Compound & System & Method & Remark & Co-N bond length of the adsorbed species [Å] \\
\hline
Co(iPr-amd)2 adsorbed on Co/Si-terminated CoSi(100) precovered with 2.6 CH3 per nm² & 1.56 nm² cell, iPr-amd: N,N'-diisopropylacetamidinate & rev-vdW-DF2 & a bond is so stretched that an adsorbate may be little more than its pieces & 1.91 \\